Simulation summary

Within rev-vdW-DF2//r2SCAN+rVV10, H2O2 adsorbed on hydroxylated bixbyite Y2O3(111), with 3.1 bridging OH per nm² (coverage 0.52 per nm², intact) (remark: not checked against measurements; at best metastable, as a reacted form is lower in r2SCAN+rVV10; a bond of the surface opens) is found to have an electronic adsorption energy ΔE_ads, exothermic negative of -1.38 eV.
Within r2SCAN ΔSCF on HSE06 geometries, the mean line of the regular Si atoms inside the amorphous HfSiO4 in a stack of HfSiO4/Si(001) stack (remark: one small model of the interface; the frozen core made Si's shifts 12% too large in test molecules; includes this model's interface dipole) is found to have a Si 2p core-level shift with respect to the mean binding energy in the silicon interior of 3.46 eV.
a free-standing β-Ga2O3 (001) slab (C2/m phase) with 6 cation layers (orientation referred to a 12.2 Å × 3.0 Å × 5.8 Å cell, in-plane strain εxx = εyy = -2%, uncovered faces) was studied in r2SCAN+rVV10 (remark: not checked against measurements), where its surface energy (mean of both faces, relative to the equally strained crystal) equals 2.00 J m-2, its energy relative to the bulk β (C2/m) phase without strain equals 393.4 meV per cation, its energy of the equally strained crystal that it was cut from relative to the bulk β (C2/m) phase without strain equals 20.6 meV per cation and its magnitude of the vacuum-level offset between the two faces equals 0.00 eV.
Within rev-vdW-DF2//r2SCAN+rVV10, (cyclopentadienyl)tris(dimethylamido)hafnium adsorbed on a full inhibitor layer of ethanol (bound by EtOH → C2H5O* + ½ H2; 5.7 per nm²) on bare Ru(0001) (1.57 nm² cell) (remark: not checked against measurements) is found to have an adsorption energy for molecular (undissociated) adsorption, negative if favourable of -0.55 eV.